Calculated properties

r²SCAN with semicore states gives an O atom (bonded to 1 In, 1 Ga and 1 Zn at 1.84 to 2.17 Å) in a-InGaZnO4 obtained at a quenching rate of 3 K ps⁻¹ (defect-free, quenched sample 8) (remark: such values missed their lab check; a learned potential made the glass) an electric quadrupole coupling constant C_Q of the O-17 nucleus of -3.70 MHz.